Computed values

## PtSn2S4Se2 (Cm, monoclinic)
rVV10 results
remark: doubtful: it relaxed to a cell whose proportions differ from the given one's by over 8%
volume: 23.2 Å³ per atom

## ScGe3 (P6_3/mmc, hexagonal)
DFT-PBEsol results
volume: 17.9 Å³ per atom